Calculated properties

In<sub>3</sub>AlN<sub>4</sub> [C2/m], -1% [010] uniaxial strain by PBE => volume 11.9 Å³ per atom